{"compound": "LaAs2FeO6", "space_group": "R3m", "method": "GGA-PBEsol", "formation energy [eV per atom]": -1.7}
{"compound": "Cu4As2Se", "space_group": "P-6m2", "method": "revTPSS", "remark": "doubtful: it includes the strain energy of another functional's geometry", "formation energy [eV per atom]": 0.3}